DFT results

HISS predicts that the Al$_2$Au$_4$Sr$_3$ (010) surface [#12] (4.6 Å thick) has a theoretical band gap E$_g$ of 0.0 eV.
DFT-HSE06 gives Al substituting for Co (next to 6 Co, 3 Cu and 3 Ni) in Co4NiCu [R3] (1 in 16) (remark: doubtful: the cell isn't fully relaxed) a substitutional energy of -1.2 eV.
DFT-HSE06 gives Al$_4$CdSSb$_4$ [#8] a theoretical largest gap near E$_F$ of 1.344 eV and a theoretical energy separation between the highest filled and lowest empty states of 1.344 eV.
DD-RSH-CAM gives F$_6$GaNiTl [#149] a theoretical largest gap near E$_F$ of 8.075 eV, a theoretical energy separation between the highest filled and lowest empty states of 8.075 eV and a highest spin magnetic moment among all atomic sites of 1.870 Bohr magnetons.
AM05 predicts that gallium on the tin site (site 1 of 3) in PdSn$_5$ [#69] (1 of 20 replaced) (remark: doubtful: it includes the strain energy of another functional's geometry) has a substitutional energy of 0.1 eV.
DFT-PBEsol gives HfSiTa [#139] an E$_f$ of -0.7 eV atom⁻¹.
DFT-r2SCAN predicts that a (001) film of AlSe$_2$Y$_3$ (slab thickness of about 13 Å, indexed in the ordered cell, Y atoms nearest the surface replaced with Sc) has a theoretical band gap E$_g$ of 0.0 eV.
DFT-PBEsol gives the GeNi$_3$PdSi (11-20) surface [#156] (4.0 Å thick) an E$_{vac}$ − E$_F$ of 4.9 eV.
DFT-HSE06 predicts that Mg3S2Te [Cm] has a direction-averaged hole mass m$_h$ (harmonic mean) of 0.624 m₀.
PET-OMAD-S (machine-learned potential) predicts that a neutral B interstitial in Hf5Ru6Sn [Immm] (24-atom cell, from the pure elements) has a formation energy of 1.8 eV.
N12-SX gives the (100) surface of GaAl2PSb2 [Imm2] (10.5 Å film) a valence band maximum below the vacuum level of 5.3 eV.
DFT (LDA) predicts that a neutral palladium antisite on the platinum site (next to 8 Fe and 4 Pt) in Fe$_5$PdPt$_4$ [#12] (30-atom host supercell) has a DOS within ~0.4 eV of E$_F$ of 0.804 states/eV per atom, a spin polarisation near the Fermi level of -37.80 %, a total magnetic moment per cell of 48.17 Bohr magnetons and a highest spin magnetic moment among all atomic sites of 2.839 Bohr magnetons.